{"formula": "(110)-oriented rock-salt MgO/BeO superlattice", "case": "1 and 1 cation planes in turn, stress-free", "xc": "DFT-LDA", "remark": "not checked against measurements; the rock-salt cell is probably only metastable", "energy ΔE relative to a phase-separated mixture of 0.5 MgO (B1) and 0.5 BeO (B4) [meV per formula unit]": 505.7}